First-principles data

When P on the Si site in 4H-SiC (P6_3mc) (4H structure, k site of the Si sublattice, defect charge +1, 1e20 defects per cm³, phonon-carrier scattering excluded) is calculated with r2SCAN + T-matrix and Boltzmann transport (remark: this method missed its lab check on dopants that give free carriers; the defect's scattering is probably a little low), the ⟨τ_ph-def⁻¹⟩ at 2 THz is 0.0038 ns⁻¹, the ⟨τ_ph-def⁻¹⟩ at 3 THz is 0.020 ns⁻¹, the ⟨τ_ph-def⁻¹⟩ at 4 THz is 0.066 ns⁻¹, the ⟨τ_ph-def⁻¹⟩ at 6 THz is 0.45 ns⁻¹, the ⟨τ_ph-def⁻¹⟩ at 8 THz is 2.5 ns⁻¹ and the ⟨τ_ph-def⁻¹⟩ at 12 THz is 5.4 ns⁻¹.